crystal, space group, case, method, remark, substitution energy [eV]
KAgCdSe₂ (potassium silver cadmium selenide), "P1̄, triclinic", "Cu(Ag) (site 2 of 2), 1 in 6", LDA, doubtful: it includes the strain energy of another functional's geometry, -0.10
Ni6GeTe2, I4mm, "Se substituting for Te (8-fold site), 1 in 8", PBEsol, -, -0.11
Hf₂CoNiSi₂ (hafnium cobalt nickel silicide), "R3m, rhombohedral", "Ge(Si) (next to 3 Co and 1 Ni), 1 in 8", HSE06, doubtful: it includes the strain energy of another functional's geometry, -0.01
perovskite ZnGeO₃, "Pnma, orthorhombic", "As(Zn), 1 in 8", LDA, doubtful: it includes the strain energy of another functional's geometry, 3.53
Mg₁₃Ag₂ intermetallic, "P1̄, triclinic", "In(Ag), 1 in 6", PBEsol, -, 0.21
Ba₃Ca₃As₂P₄, "P6̄2m, hexagonal", "Ga(As), 1 in 6", MACE-MPA-0 (machine-learned potential), -, 1.71
In₂GaP₂As, "Cm, monoclinic", "Hg(In) (next to 1 As and 3 P), 1 in 12", r²SCAN+rVV10, doubtful: it includes the strain energy of another functional's geometry, 1.64
GdAg2, I4/mmm, "Zr substituting for Gd, 1 in 9", r²SCAN, -, 0.74
Heusler MnCo₂Sn, -, "Fe(Co), 1 in 16", LDA, doubtful: it includes the strain energy of another functional's geometry, 0.26
SrZnSi (strontium zinc silicide), "P6₃/mmc, hexagonal", "Ge(Si), 1 in 8", HSE06, -, -0.35
fischesserite (Ag₃AuSe₂), -, "Pb(Au), 1 in 4", optB86b-vdW, doubtful: it includes the strain energy of another functional's geometry, 0.69
PdAl, P213, "Li substituting for Pd, 1 in 16", PBEsol, doubtful, 1.26
C40 CrSi₂, -, "Ag(Si), 1 in 18", OFR2, doubtful: it includes the strain energy of another functional's geometry, 2.69
HfTiSe₃Te, "P3m1, trigonal", "Sb(Te), 1 in 4", HSE06+D3(BJ), doubtful: it includes the strain energy of another functional's geometry, 1.34
ScCuGa2, P4/mmm, "Zr substituting for Sc, 1 in 8", PET-OMat-S (machine-learned potential), -, -0.13
monoclinic wolframite ScNbO4, -, "Na substituting for Sc, 1 in 4", SevenNet-0 (machine-learned potential), doubtful, 8.46